First-principles data

PBEsol+SOC predicts that hcp Ru (pressurized to 4 GPa) has an average DOS within approximately ±0.2 eV of the Fermi level of 0.757 states/eV per atom and a mean Fermi speed of 7.084 10⁵ m/s.

GW (G₀W₀@PBE) gives cubic KNbO3 a calculated lowest direct bandgap of 2.986 eV.

DFT-PBEsol predicts that SrTiO3 (P4mm, #99) has a mass density of 5.147 g/cm3, an average nearest-neighbour interatomic distance of 2.081 Å, a unit-cell edge length a of 3.894 Å, a cell length c of 3.904 Å and an avg. NN distance at the Sr site (12 neighbors) of 2.756 Å. When SrTiO3 (cubic, Pm-3m) is measured, the density is 5.15 g/cm³.

rev-vdW-DF2 predicts that Hf2ZrNbO8 (Amm2, #38) has a calculated E_gap of 0.00 eV.

DFT (LDA) predicts that a freestanding sheet of MgMnBr4 has a net spin moment of 0.83 μB/atom.

PET-OMat-S (machine-learned potential) gives TiMoN2 (P63/mmc) (-2% biaxial strain in the (0001) plane) (remark: without LO-TO splitting) a top zone-centre optical mode of 634 cm^-1.

DFT-PBE gives Ca3Er2Ni17Ge8 (Amm2, #38) a V/N of 14.9 Å^3/atom.

AM05 gives orthorhombic perovskite BaTiO3 (under uniaxial strain of +1% in the [010] direction) an E_strained − E_unstrained of 0.777 meV/atom and a tension-positive uniaxial stress of 1.881 GPa.